DFT results

Crystal	Space group	System	Functional	Calculated bandgap energy [eV]
triclinic TaNbW$_{2}$Mo$_{8}$	P$\bar{1}$	under biaxial strain of +2.4% in the (100) plane, other dimensions fixed	r2SCAN+SOC	0.00
monoclinic AlSi	P2$_{1}$/m	-	r2SCAN+D3(BJ)	0.00